Calculations on Rb2AgTbCl6 (Fm-3m) with r2SCAN+rVV10 yield a density of 3.66 g/cm³ and an energy above competing phases of 35 meV/atom.

With DFT (r2SCAN), we obtain for Sc2AsS (I4_1/amd) a density of 4.26 g/cm³, an energy above competing phases of 0 meV/atom and a states at Fermi level of 0.38 per eV per atom.